1. a Ge dangling bond (backed by two Si and one Ge) near the interface of SiO2 on relaxed Si0.5Ge0.5(001), 0.9 Å into the Si0.5Ge0.5 from interface 1, total charge 0, reaction: Ge-H → H in one of that atom's back bonds: r²SCAN + transition-state theory with a kT/h prefactor (remark: one path at one site in one model; the products have a lower arrangement; the same calculation in HSE06 missed its lab check) log10 of the backward rate constant in s⁻¹, including ZPE correction, at 125 °C 10.6, log10 of the backward rate constant in s⁻¹, including ZPE correction, at 400 °C 11.8
2. near-interfacial nitrogen vacancy in the HfO2/GaN(0001) system, 0.9 Å into the GaN from interface 2, the N face, (000-1), of GaN against HfO2, total charge +2, reaction: H in the N vacancy → the vacancy + H on a nearby anion: r²SCAN + transition-state theory with a kT/h prefactor (remark: one path at one site in one model; the products have a lower arrangement; not checked against measurements) log10 of the backward rate constant in s⁻¹, including ZPE correction, at 125 °C 1.7, log10 of the backward rate constant in s⁻¹, including ZPE correction, at 400 °C 6.5
3. an N dangling bond (backed by two Si) near the interface of Si2N2O on Si(001), 4.7 Å into the amorphous Si2N2O from interface 2, total charge 0, reaction: N• + H2 → N-H + H: r²SCAN + transition-state theory with a kT/h prefactor (remark: one path at one site in one model; the released atom ends up bonded, not free; r2SCAN's zero-point terms may not suit the hybrids; not checked against measurements) log10 of the backward rate constant in s⁻¹, including ZPE correction, at 125 °C 1.6, log10 of the backward rate constant in s⁻¹, including ZPE correction, at 400 °C 6.5
4. near-interface V_O at the 4H-SiC(0001)/Al2O3 interface, 0.5 Å into the amorphous Al2O3 from interface 2, the C face, (000-1), of 4H-SiC against Al2O3, total charge +1, reaction: H in the O vacancy → the vacancy + H on a nearby anion: r²SCAN + transition-state theory with a kT/h prefactor (remark: one path at one site in one model; the products have a lower arrangement; not checked against measurements) log10 of the backward rate constant in s⁻¹, including ZPE correction, at 125 °C 10.1, log10 of the backward rate constant in s⁻¹, including ZPE correction, at 400 °C 11.5